| Crystal | Symmetry | Case | Functional | Remark | Result |
|---|---|---|---|---|---|
| Si0.5Ge0.5(100), with OH on each dimer's Si and H on its Ge, on alternate sides of the row | - | C atom (in C5H2F6O2; bonded to 3 F and C; one of 2 alike) of reacted hexafluoroacetylacetone (enol) (inserted into a surface Ge-Si bond), coverage 0.82 per nm² | r2SCAN on r2SCAN+rVV10 geometries | one random arrangement of the alloy; other products may be lower; less sure, as electrons probably drifted into a level that the hole pulls down | final-state Bader charge of C, including the core-hole charge 0.84 e; adsorbate Bader electron gain in the core-hole state (overstates charge transfer) 0.18 |
| gallium at the Σ13 (320)[001] symmetric tilt boundary of face-centered cubic Cu | - | one solute atom per 0.69 nm² | DFT (PBEsol) | the same calculation in r2SCAN missed its lab check | minimum segregation energy over all sites, relative to a substitutional site in bulk Cu (negative if bound) -0.22 eV |
| chlorinated rutile TiO2(110), with 2.6 terminal Cl and 2.6 bridging Cl per nm² | - | surface Ti atom (bonded to 5 O, and to O of the adsorbate; 2.6 Å below the adsorbate-free surface's top heavy atom) beside intact adsorbed MeOH, coverage 0.87 per nm² | r2SCAN on r2SCAN+rVV10 geometries | - | Bader charge on Ti in the ground state 2.34 e |
| extra W atom in porous organosilicate dielectric (SiCOH) with 2 CH3 : 3 Si | - | charge +1, mean over cells | PBEsol on r2SCAN geometries | not checked against measurements; the glass is a bond-switching model; a saddle is unconfirmed; an electronic state is unsure; a lower path may be missing | energy barrier to migrate 10 Å from the most stable site 2.46 eV |
| V_N–H complex near the Si$_3$N$_4$/polar GaN interface | - | 5.1 Å into the amorphous Si3N4 from interface 1, the Ga face, (0001), of GaN against Si3N4 | r2SCAN meta-GGA | one site in one model; includes a wider rearrangement of the stack; the passivant doesn't stay bonded at the defect; its rebonding leaves an atom further out short of a bond; its depth differs with its charge; not checked against measurements | energy released on binding a free H atom, with the defect in charge state +1 both before and after 3.31 eV; energy released on binding a free H atom, with the defect in charge state 0 both before and after 2.71 eV; energy released on binding a free H atom with the Fermi level in the middle of the GaN band gap 3.62 eV; binding energy relative to an isolated H atom with the Fermi level at the conduction band minimum of GaN (positive = bound) 2.83 eV |
| Sn atom occupying an Nb site in amorphous Ni$_{60}$Nb$_{40}$ | - | mean over sites | PBEsol on r2SCAN geometries | not checked against measurements; a learned potential made the glass; only 1 site gave a value; sites were chosen for an easy hop of the host's atom | dopant–vacancy pair binding energy, adjacent Nb vacancy, positive if attractive -0.03 eV |
| Ti | P63/mmc | Cr on Ti's site | r2SCAN meta-GGA | not checked against measurements | dissolution energy of Cr, referenced to bulk Cr 0.60 eV |
| dissociation of adsorbed AlH(dmap) into adsorbed AlH and adsorbed dmap on Ni(111) | - | dmap: 1-dimethylamino-2-propoxide | RPBE//rev-vdW-DF2 | this method puts whole depositions too far uphill | reaction energy with each species adsorbed separately -0.05 eV |